DFT results

L12 Ni3Ge (No. 221) (double counting: fixed, bands: r2scan, kelvin: 600) was studied in r2SCAN+DMFT at 600 K with a fixed double counting, paramagnetic, where its paramagnet's gap by DMFT equals 0.0 eV, its paramagnet's largest lasting local moment along one axis by DMFT equals 0.08 μB and its largest instantaneous local moment along one axis by DMFT equals 0.99 μB.

Mn3Ti3C (No. 227) (double counting: fixed, bands: pbesol, kelvin: 600) was studied in PBEsol+DMFT at 600 K with a fixed double counting, paramagnetic, where its paramagnet's gap by DMFT equals 0.0 eV, its mass enhancement by DMFT equals 2.26, its electronic heat capacity coefficient γ by DMFT, per formula unit equals 53.5 mJ/(mol K²), its paramagnet's largest lasting local moment along one axis by DMFT equals 1.45 μB and its largest instantaneous local moment along one axis by DMFT equals 2.54 μB.

Within r2SCAN+DMFT at 600 K with a fixed double counting, paramagnetic, Co7V (No. 187) is found to have a paramagnet's gap by DMFT of 0.0 eV, a largest instantaneous local moment along one axis by DMFT of 1.84 μB and a paramagnet's largest lasting local moment along one axis by DMFT of 0.56 μB.

Within PBEsol+DMFT at 600 K with a fixed double counting, paramagnetic, CoMnYSi2 (No. 129) (double counting: fixed, bands: pbesol, kelvin: 600) is found to have a paramagnet's gap by DMFT of 0.0 eV, a lasting local moment by DMFT of 2.54 μB and an instantaneous local moment by DMFT of 3 μB.

Ti2Te3 (No. 167) (double counting: fixed, bands: r2scan, kelvin: 600) was studied in r2SCAN+DMFT at 600 K with a fixed double counting, paramagnetic, where its paramagnet's gap by DMFT equals 0.0 eV, its mass enhancement by DMFT equals 1.41, its electronic heat capacity coefficient γ by DMFT, per formula unit equals 19.5 mJ/(mol K²), its paramagnet's largest lasting local moment along one axis by DMFT equals 0.38 μB and its largest instantaneous local moment along one axis by DMFT equals 1.61 μB.

Within r2SCAN+DMFT at 600 K with a fixed double counting, paramagnetic, NiCo6Ge (No. 225) (double counting: fixed, bands: r2scan, kelvin: 600) is found to have a paramagnet's gap by DMFT of 0.0 eV.

Within r2SCAN+DMFT at 600 K with a fixed double counting, paramagnetic, KCo3Ru4O12 (Im-3) (double counting: fixed, kelvin: 600) is found to have a paramagnet's gap by DMFT of 0.0 eV.

Within r2SCAN+DMFT at 600 K with a fixed double counting, paramagnetic, Ga6FeLa2 (No. 225) (double counting: fixed, bands: r2scan, kelvin: 600) is found to have a paramagnet's gap by DMFT of 0.0 eV, a paramagnet's largest lasting local moment along one axis by DMFT of 1.26 μB and a largest instantaneous local moment along one axis by DMFT of 2.05 μB.

YCoC (P42/mmc) (double counting: fixed, bands: r2scan, kelvin: 600) was studied in r2SCAN+DMFT at 600 K with a fixed double counting, paramagnetic, where its paramagnet's gap by DMFT equals 0.0 eV, its paramagnet's largest lasting local moment along one axis by DMFT equals 0.51 μB and its largest instantaneous local moment along one axis by DMFT equals 1.48 μB. Experimentally, YCoC (P42/mmc) has a band gap of 0 eV (a metal, no gap).

RuMn (No. 187) was studied in PBEsol+DMFT at 600 K with a fixed double counting, paramagnetic, where its paramagnet's gap by DMFT equals 0.0 eV, its largest instantaneous local moment along one axis by DMFT equals 2.93 μB and its paramagnet's largest lasting local moment along one axis by DMFT equals 2.20 μB.

pyrite-type NiSe2 (double counting: fixed, bands: r2scan, kelvin: 600) was studied in r2SCAN+DMFT at 600 K with a fixed double counting, paramagnetic, where its paramagnet's gap by DMFT equals 0.0 eV, its paramagnet's largest lasting local moment along one axis by DMFT equals 0.41 μB and its largest instantaneous local moment along one axis by DMFT equals 1.12 μB.

KSr5Ti4V2N12 (P4mm) (double counting: fixed, bands: r2scan, kelvin: 600) was studied in r2SCAN+DMFT at 600 K with a fixed double counting, paramagnetic, where its paramagnet's gap by DMFT equals 0.0 eV, its paramagnet's largest lasting local moment along one axis by DMFT equals 0.53 μB and its largest instantaneous local moment along one axis by DMFT equals 1.67 μB.

Co5NiGe3 (Pnma) (double counting: fixed, bands: pbesol, kelvin: 600) was studied in PBEsol+DMFT at 600 K with a fixed double counting, paramagnetic, where its paramagnet's gap by DMFT equals 0.0 eV, its mass enhancement by DMFT equals 1.73, its electronic heat capacity coefficient γ by DMFT, per formula unit equals 49.4 mJ/(mol K²), its paramagnet's largest lasting local moment along one axis by DMFT equals 0.44 μB and its largest instantaneous local moment along one axis by DMFT equals 1.46 μB.

Within r2SCAN+DMFT at 600 K with U = 5.7 eV and a fixed double counting, paramagnetic, Cr3Hf3Si3H2 (No. 59) (u: 5.7, double counting: fixed, bands: r2scan, kelvin: 600) is found to have a paramagnet's gap by DMFT of 0.0 eV, a paramagnet's largest lasting local moment along one axis by DMFT of 0.87 μB and a largest instantaneous local moment along one axis by DMFT of 2.10 μB.

Pd5FeSi3 (No. 38) (double counting: fixed, bands: pbesol, kelvin: 600) was studied in PBEsol+DMFT at 600 K with a fixed double counting, paramagnetic, where its paramagnet's gap by DMFT equals 0.0 eV, its mass enhancement by DMFT equals 3.07, its electronic heat capacity coefficient γ by DMFT, per formula unit equals 44.2 mJ/(mol K²), its paramagnet's largest lasting local moment along one axis by DMFT equals 1.41 μB and its largest instantaneous local moment along one axis by DMFT equals 2.04 μB.

Ti6K5Te12 (No. 8) was studied in PBEsol+DMFT at 600 K with a fixed double counting, paramagnetic, where its paramagnet's gap by DMFT equals 0.0 eV, its mass enhancement by DMFT equals 1.67, its electronic heat capacity coefficient γ by DMFT, per formula unit equals 116.7 mJ/(mol K²), its largest instantaneous local moment along one axis by DMFT equals 1.64 μB and its paramagnet's largest lasting local moment along one axis by DMFT equals 0.61 μB.